Computed values

[HSE06] diamond cubic silicon (space group Fd-3m), Se(Si)-Se(Si), global-minimum configuration found for each charge state (remark: a charge isn't stable at this strain): formation energy relative to the unstrained crystal at +2% biaxial strain in the (001) plane, most stable orientation, defect charge 0 = -261 meV
[r2SCAN+rVV10] polar o-Hf₀.₅Zr₀.₅O₂ co-doped with cation-site Y (3.12%) and anion-site H (1.56%), stress-free, single Zr₁₆Hf₁₅YO₆₃H special quasirandom structure, collective polarization reversal through the nonpolar tetragonal intermediate: cell volume per cation at the saddle point = 33.68 Å^3, calculated E_gap (at the transition state) = 4.76 eV